Calculated properties

| Formula | Symmetry | Functional | Calculated DD-RSH-CAM minimum direct gap minus fundamental gap [eV] |
|---|---|---|---|
| orthorhombic Ti₃GeO₈ | Cmmm | DD-RSH-CAM with spin-orbit coupling | 0.00 |
| Mg3ZnS4 | Pmn21 | DD-RSH-CAM with spin-orbit coupling | 0.00 |
| fluorite cadmium difluoride | - | DD-RSH-CAM with spin-orbit coupling | 0.66 |
| triclinic Ca₂PbSi₃O₉ | P1̄ | DD-RSH-CAM with spin-orbit coupling | 0.00 |
| Cu2MgGeSe4 | Pmn21 | DD-RSH-CAM with spin-orbit coupling | 0.00 |
| triclinic tetrasodium silicate | P1̄ | DD-RSH-CAM | 0.09 |
| AgGa3As2Se2 | P-4m2 | DD-RSH-CAM with spin-orbit coupling | 0.00 |
| GaSiO3 | P-31m | DD-RSH-CAM with spin-orbit coupling | 0.00 |
| orthorhombic MgCd₂Te₃ | Imm2 | DD-RSH-CAM with spin-orbit coupling | 0.00 |
| monoclinic Sr₄Cu₂O₇ | P2₁/c | DD-RSH-CAM with spin-orbit coupling | 0.13 |
| tetragonal MgGa₂GeN₄ | I4̄2m | DD-RSH-CAM with spin-orbit coupling | 0.00 |
| NaCaBe2(BO3)2F | Cc | DD-RSH-CAM | 0.24 |
| wurtzite magnesium selenide | - | DD-RSH-CAM with spin-orbit coupling | 0.00 |
| MgO | Fm-3m | DD-RSH-CAM | 0.00 |
| rhombohedral potassium metaborate | R3̄c | DD-RSH-CAM | 0.00 |
| rhombohedral Mg₂ScSbO₆ | R3 | DD-RSH-CAM with spin-orbit coupling | 0.04 |